First-principles data

the fourth intermediate in the aqueous cleavage of the Si-Sn bond of SiF3-SnH3 (a cluster model of SiGeSn) by OH⁻ (3 further explicit waters, etchant at 1 mol/L, associative path; at this point: with the bond broken and a new group on the center) was studied in B3LYP-D4/C-PCM, where its Si-Sn bond distance (bond to the leaving group) equals 4.928 Å. Within B3LYP-D4/C-PCM, TS3 for Si–Sn bond cleavage in SiF₃-SnH₃ (SiGeSn cluster model) by aqueous OH⁻ (3 further explicit waters, etchant at 1 mol/L, associative path; at this point: Si-O forms) is found to have a Si-Sn bond distance (bond to the leaving group) of 4.984 Å, an abs(ν_imag) of 68 cm-1, a length of the forming Si–O bond of 3.236 Å and a forming bond–leaving group bond angle of 57 °. Within B3LYP-D4/C-PCM, the second transition state in the aqueous oxidation of the Si-Sn bond of Si(OH)3-SnH3 (a cluster model of SiGeSn) by peracetic acid (3 further explicit waters, etchant at 1 mol/L, multistep oxidation; at this point: Si-Sn breaks and H transfer) is found to have a Si-Sn bond distance (bond to the leaving group) of 3.159 Å and an abs(ν_imag) of 105 cm-1. TS1 (aqueous Si–Sn cleavage by HF₂⁻, Si(OH)₃-SnH₃ cluster model of SiGeSn) (3 further explicit waters, etchant at 1 mol/L, associative path; at this point: Si-F forms) was studied in B3LYP-D4/C-PCM, where its Si-Sn bond distance (bond to the leaving group) equals 2.573 Å, its abs(ν_imag) equals 104 cm-1, its length of the forming Si–F bond equals 2.108 Å and its forming bond–leaving group bond angle equals 80 °. Within B3LYP-D4/C-PCM, the first transition state in the aqueous cleavage of the Si-Sn bond of SiF3-SnH3 (a cluster model of SiGeSn) by HF (3 further explicit waters, etchant at 1 mol/L, associative path; at this point: Si-F forms and 2 H transfers) is found to have a Si-Sn bond distance (bond to the leaving group) of 2.567 Å, an abs(ν_imag) of 73 cm-1, a length of the forming Si–F bond of 2.422 Å and a forming bond–leaving group bond angle of 77 °. Within B3LYP-D4/C-PCM, the second transition state in the aqueous oxidation of the Si-Sn bond of SiF3-SnH3 (a cluster model of SiGeSn) by peracetic acid (3 further explicit waters, etchant at 1 mol/L, multistep oxidation; at this point: Sn-O forms, Si-Sn breaks, O-O breaks and 2 H transfers) is found to have a Si-Sn bond distance (bond to the leaving group) of 2.660 Å and an abs(ν_imag) of 387 cm-1. the third transition state for Si–Sn bond cleavage in Si(OH)₃-SnH₃ (SiGeSn cluster model) by HF in water (3 further explicit waters, etchant at 1 mol/L, associative path; at this point: H transfer) was studied in B3LYP-D4/C-PCM, where its Si-Sn bond distance (bond to the leaving group) equals 4.432 Å and its abs(ν_imag) equals 1309 cm-1. the first transition state in the aqueous oxidation of the Si-Sn bond of SiH2(OH)-SnH3 (a cluster model of SiGeSn) by HO2⁻ (3 further explicit waters, etchant at 1 mol/L, multistep oxidation; at this point: Si-O forms) was studied in B3LYP-D4/C-PCM, where its Si-Sn bond distance (bond to the leaving group) equals 2.574 Å, its abs(ν_imag) equals 80 cm-1, its length of the forming Si–O bond equals 2.427 Å and its forming bond–leaving group bond angle equals 77 °.